Computed values

According to PBE0-D3(BJ)//ωB97X-D3(BJ), the gas-phase dissociative ionization e⁻ + GaMe2(NH3) → GaMe2 + NH3⁺ + 2 e⁻ (remark: not checked against measurements) has a thermochemical threshold at 0 K of 10.57 eV.
At the HSE06 + transition-state theory with r²SCAN prefactors level, V_O defect in amorphous In-Zn oxide, In/Zn = 1/1 (model 5 (162 atoms/cell)) (remark: a learned potential made the glass; not checked against measurements; corrected for the glass's own relaxation) shows a log10 of the defect diffusion coefficient in cm²/s for charge state +2 at 100 °C of -18.2, a log10 of the defect diffusion coefficient in cm²/s for charge state +2 at 200 °C of -14.9, a log10 of the defect diffusion coefficient in cm²/s for charge state +2 at 300 °C of -12.8 and a log10 of the defect diffusion coefficient in cm²/s for charge state +2 at 400 °C of -11.3.
According to RPBE on rescaled rev-vdW-DF2 geometries, Br in place of one Si atom 4.4 Å below the Si-terminated C54-TiSi2(111) surface (axes a < b < c) (remark: the same calculation in rev-vdW-DF2 missed its lab check on pure metals; the clean surface is partly reconstructed) has a substitution energy of Br for Si (Br referenced to gas-phase HBr minus ½ H2, Si to solid Si) of 2.83 eV.
At the HSE06 on r²SCAN geometries level, an O atom (bonded to 1 In, 1 Ga and 1 Zn at 1.82 to 2.11 Å) in melt-quenched amorphous InGaZnO4 (quench rate 270 K/ps) (non-defective cell, melt-quench realization 7) (remark: such values missed their lab check; a learned potential made the glass) shows an oxygen-17 quadrupolar coupling C_Q of 4.12 MHz.
According to RPBE//rev-vdW-DF2, cyclo[CH(CH2CH3)CH2CH2CH2CH2CH2] adsorbed on Ru(10-15) (remark: the same calculation in rev-vdW-DF2 missed its lab check) has an E_ads (negative if bound) of 0.34 eV and an E_f (vs. CH4(g), H2(g)) of 6.65 eV.
According to PBEsol (partly with r²SCAN force constants) + T-matrix and Boltzmann transport, the Cu_Al defect in α-Al2O3 in R-3c, no. 167 (charge state -2, off-center Cu, free-carrier scattering neglected, defect concentration 1×10²⁰ cm⁻³, directionally averaged) (remark: the same calculation in r2SCAN missed its lab check on dopants that give free carriers; the defect's scattering is probably a little low; may not be converged in the phonon mesh) has a reduction in lattice thermal conductivity at 300 K of 28 % and an increase in inverse thermal conductivity at 300 K of 11 m K/kW.
According to LAK on r²SCAN geometries, an O atom (bonded to 1 In and 2 Zn; 2.62 Å from the defect) at interstitial H (charge -1; as a hydroxyl; nearest metals Zn at 2.2 Å, In at 2.4 Å, In at 2.6 Å, Ga at 2.7 Å and Zn at 3.2 Å) in amorphous In-Ga-Zn oxide (In:Ga:Zn = 4:1:1) (remark: such values missed their lab check; a learned potential made the glass; the structure isn't a minimum in HSE06; metals trap two of the electrons, and in HSE06 such forms are almost never as stable as charge +1; includes a lasting rearrangement of the glass) has an oxygen-17 quadrupolar coupling C_Q of 4.39 MHz.
According to rev-vdW-DF2, SiOC(CH3)(CHC(CH3)(O)) on CoSi2(111), Si termination has a net adsorbate charge (Bader partitioning of the electron density) of -0.16 e, a ΔΦ upon adsorption (1 adsorbate per 1.12 nm²) of -1.37 eV and a highest-frequency harmonic mode of the adsorbate of 3101 cm⁻¹.
At the DFT-PBEsol level, the band of the Sn-F stretch of F bonded to Sn (6 modes per cell) on fluorinated rutile SnO2(110), with 4.7 terminal F and 4.7 bridging F per nm² (simulation cell of 1.3 nm²) (remark: not checked against measurements; rough, from few k-points) shows an IR intensity per cell summed over both in-plane directions of 0.0 km/mol.
At the r²SCAN+rVV10 level, monoclinic (P21/c) ZrO2 with Ge on 6.25% of the cation sites (clamped to the polar phase's (001) plane at 0% biaxial strain, in its own lowest orientation, one quasi-random Zr30Ge2O64 cell) shows a lattice angle β of 98.2 °, a crystal volume per cation-sublattice site of 34.81 Å^3 and an average in-plane normal stress, (σ1 + σ2)/2, tension positive of 2.0 GPa.
According to HSE06 on r²SCAN+rVV10 geometries, layered hexagonal (held flat) Al0.83Sc0.17N with Ga on 50% of the cation sites (stress-free, one quasi-random Ga24Al16Sc8N48 cell) (remark: this method missed its lab check) has a computed band-gap energy (counting any defect levels) of 3.3 eV.
At the DFT-r2SCAN level, zinc-blende SiC (3C, F-43m) with 3.7% N substitution on the C sublattice (1.8×10²¹ dopants/cm³) (periodic dopants in the neutral charge state, lattice vectors of the r2SCAN-relaxed undoped host, spin-orbit effects omitted) (remark: not checked against measurements) shows a free-electron-to-donor ratio n/ND of 1.
According to rev-vdW-DF2, Ni(CH3C(CH2)CH3)(tmeda)Cl adsorbed on Al/Ni-terminated NiAl(110) (tmeda: tetramethylethylenediamine) (remark: this method missed its lab check) has an energy of formation from Ni(s), CH4(g), NH3(g), HCl(g) and H2(g) of 7.46 eV.
According to DFT-HSE06, hexagonal Al3Ni2Y in P6/mmm, no. 191 (r²SCAN geometry) has a resistivity–mean free path product for transport along a, constant-λ approximation of 20.6 ×10⁻¹⁶ Ω m², a c-axis ρ₀λ figure of merit in the constant-mean-free-path approximation of 15.6 ×10⁻¹⁶ Ω m² and a resistivity × mean free path (constant MFP, based on direction-averaged conductivity) of 18.6 ×10⁻¹⁶ Ω m².
According to PBE0-D3(BJ), the gas-phase reaction TaCl4(NiPr2) → TaCl4 + NiPr2 (remark: not checked against measurements) has a bond dissociation enthalpy at 298 K of 298.1 kJ mol⁻¹ and a reaction entropy change at 298 K, 1 bar of 201 J/(mol K).
At the r²SCAN+rVV10 level, O-deficient orthorhombic Pca2_1 Hf0.75Zr0.25O2 with uncompensated vacancies on 1.56% of the O sites (zero external stress, random alloy modelled by one Hf24Zr8O63 SQS) shows a ρ of 9.401 g cm⁻³ and an effective polar-mode frequency of 313 cm⁻¹.
According to r²SCAN-D4//ωB97X-D3(BJ), gas-phase protolytic ligand exchange between ScCl3 and CH3CH(CH3)OH forming Sc(CH3CH(CH3)O)Cl2 and HCl (remark: the same calculation in ωB97M-V missed its lab check on transition metals' reaction enthalpies) has a 298 K reaction enthalpy of 9.0 kJ mol⁻¹.
At the one-shot HSE06 on r²SCAN+rVV10 orbitals and geometries level, a freestanding (110)-oriented tetragonal Hf0.5Zr0.5O2 (P42/nmc) thin film with a thickness of 6 cation layers (cations ordered in alternating Hf and Zr planes, 4 H2O added to each face of the 26 Å² surface cell, Miller indices for a 3.6 × 3.6 × 5.2 Å cell) (remark: the same calculation in r2SCAN+rVV10 missed its lab check) shows an E_surf (mean of both faces, relative to the crystal and free H2O at 0 K) of -0.8 J/m2 and a reaction energy per H2O taken up by the bare film (negative if exothermic) of -1.060 eV.
At the ωB97X-D3(BJ) level, gaseous Ga(CF3)2⁻ (singlet, anion of: bis(trifluoromethyl)gallium) shows a Hirshfeld charge q(Ga) of -0.08 e and a Hirshfeld charge on each trifluoromethyl ligand of -0.46 e.
According to ωB97X-D3(BJ), gaseous (SiMe2O)3⁺ (doublet, cation of: hexamethylcyclotrisiloxane) has a zero-point vibrational energy of 6.469 eV.
According to ωB97M-V/SMD//B3LYP-D4, the first transition state in the aqueous cleavage of the Si-Si bond of SiH2(OH)-Si(SiH3)2GeH3 (a cluster model of SiGe) by OH⁻ (3 further explicit waters, etchant at 1 mol/L, associative path; at this point: Si-O forms) has a Wiberg bond index of the Si–Si bond to the leaving group of 0.93, an intrinsic atomic orbital (IAO) charge on the Si center of 0.90 e, an IAO-derived partial atomic charge on the Si being displaced of -0.17 e and a Wiberg bond index (WBI) for the incipient Si–O bond of 0.16.
At the scalar-relativistic r²SCAN level, an isolated neutral Ti–Rh atom pair (lowest state found, a positive value means Rh is the positive end of the dipole) shows an electric dipole moment at an internuclear distance of 1.2 Å of -2.98 D, an electric dipole moment at an internuclear distance of 1.3 Å of -1.45 D, an electric dipole moment at an internuclear distance of 1.4 Å of -1.82 D, an electric dipole moment at an internuclear distance of 1.5 Å of -1.94 D, an electric dipole moment at an internuclear distance of 1.6 Å of -1.88 D and an electric dipole moment at an internuclear distance of 1.8 Å of -1.78 D.
At the DD-PBE0 on HSE06 geometries level, the C_O-N_O associate in monoclinic Ga2O3 (charge 0, spin 1/2, on the O site with 3 Ga at a mean 1.87 Å and the O site with 3 Ga at a mean 1.87 Å, about Cs symmetry, nucleus: Ga with 5 O at 1.94 to 2.10 Å and 1 N at 2.06 Å, 2.94 Å from the atom with the most spin) (remark: this charge is never the stable one; the isotropic part lacks core polarization) shows a ⁶⁹Ga isotropic hyperfine coupling of -21.4 MHz and an axial hyperfine coupling constant b of ⁶⁹Ga (with A∥ = a + 2b) of -0.53 MHz.
At the PBEsol + Landauer transport level, Si substituting for Al at the Σ5 (210)[001] symmetric tilt grain boundary in L12 Al3Sc (segregant areal density 0.89 nm^-2) (remark: the same calculation in r2SCAN missed its lab check on pure metals' clean boundaries; may not be converged) shows a ΔγGB (specific resistance change from the clean GB) of 0.070 fΩ m², an areal resistance of 1.55 fΩ m², an average reflection probability R of 47.3 % and an area-normalized Landauer conductance of 0.3053 ×10¹⁵ S/m².
At the DFT-PBEsol level, the band of the C-C stretch of CH3 bonded to C (mixed with the N-C stretch of CH3 bonded to N; one mode per cell) at the reacting site before the step O-H* + O-Hf(NEtMe)3* → (O)2Hf(NEtMe)2* + HNEtMe (earlier: Hf(NEtMe)4 binds at O-H and loses NEtMe as HNEtMe) on a-SiO2 surface at a coverage of 4.1 OH/nm² (simulation cell of 1.5 nm²) (remark: not checked against measurements; one small patch, and a learned potential made the glass) shows an IR intensity per cell with the field normal to the surface of 5.4 km/mol.
At the PBE0-D3(BJ) level, gaseous SeI (remark: spin-orbit coupling is treated only roughly) shows a Se-L bond length (L bound through I) of 2.440 Å, an IAO partial charge of the central Se atom of -0.10 e and a Bader charge of the central Se atom of -0.04 e.
According to DFT-r2SCAN, a Ga atom (bonded to 4 O; 3.99 Å from the defect) at an O vacancy holding one H (charge -1; as H on metal; the missing O was bonded to 1 Ga and 2 Zn; nearest metals Ga at 1.9 Å, Zn at 2.0 Å, Zn at 2.5 Å, Zn at 3.5 Å and Zn at 3.6 Å) in amorphous In-Ga-Zn oxide (In:Ga:Zn = 1:1:4) (remark: not checked against measurements; a learned potential made the glass; metals trap two of the electrons, and in HSE06 such forms are almost never as stable as charge +1; includes a lasting rearrangement of the glass; without the cell's charged background, about 0.2 eV higher per unit of positive charge; with the core hole its sign may differ) has an initial-state contribution to the Ga 1s binding energy shift from the average over Ga atoms in the defect-free film of -0.22 eV and a defect-induced initial-state shift in the Ga 1s binding energy of the same atom of 0.12 eV.
According to r²SCAN+rVV10, a free-standing (001) slab of polar orthorhombic (Pca21) HfO2 with 6 cation layers (NH-for-O substitution on both sides, 2 per side per 26 Å² cell, polar c-axis, sides named by the as-cut polarization direction) (remark: not checked against measurements; the film left that phase as it relaxed, and what it became depends on the search; sensitive to the arrangement of H; the k-mesh can miss a band edge) has an IP of the P+ surface of 4.95 eV, an ionisation potential at the negatively polarised face of 4.95 eV, an electron affinity of the positive polar surface of 1.35 eV, an E_vac − E_CBM at the negative polar face of 1.35 eV and a computed band-gap energy (counting any surface states) of 3.6 eV.
At the rev-vdW-DF2 level, Rh(C2H5)F adsorbed on Al/Rh-terminated RhAl(110) shows a shortest adsorbate-to-substrate Rh–Al bond distance of 2.36 Å, a minimum Rh(ads)-Rh(surf) bond distance of 2.55 Å, a shortest adsorbate-to-substrate F–Al bond distance of 1.76 Å, a maximum Rh-C bond length within the adsorbate of 2.42 Å, a maximum C-H bond length within the adsorbate of 1.15 Å and a carbon–carbon bond length in the adsorbate of 1.51 Å.
According to rev-vdW-DF2//r²SCAN+rVV10, SiMe3Cl adsorbed on hydroxylated bixbyite Y2O3(111), with 3.1 bridging OH per nm² (coverage 0.52 per nm², reacted: split into SiC3H9 (on O) and Cl (on Y), 1 Si-Cl bond opened) (remark: not checked against measurements; other products may be lower) has an E_ads for reactive adsorption from the gas phase (negative if exothermic) of -2.75 eV.
According to harmonic transition-state theory on r²SCAN+rVV10//rev-vdW-DF2, the reaction MoH((CH3)3CN)2Cl* → Mo((CH3)3CN)2Cl* + H* on Mo(110) (remark: the same calculation in rev-vdW-DF2 missed its lab check on barriers; a ligand is bound by another atom than usual) has a lg(k_fwd/s⁻¹) at 200 °C of 7.8, a lg(k_fwd/s⁻¹) at 300 °C of 8.7 and a lg(k_fwd/s⁻¹) at 400 °C of 9.4.
At the r²SCAN+rVV10 level, the reaction PH2* → PH* + H* (decomposition of an adsorbed fragment; the group's H moves to a surface Si atom that is two bonds from its site, and its P atom bonds to a surface Si atom that is two bonds from its site) at the two atoms of one dimer (Si-PH2 and Si-H) on otherwise clean Si(001) surface in its 2×1 reconstruction under +3.0% in-plane strain (surface supercell of 2.51 nm²) (remark: a bare dimer is flat rather than buckled in some state; a structure isn't fully relaxed; its electronic state is in doubt; on this stretched face a flat dimer may be lower) shows a H-Si bond length of the newly formed bond in the product of 1.49 Å and a P-Si bond length of the newly formed bond in the product of 2.41 Å.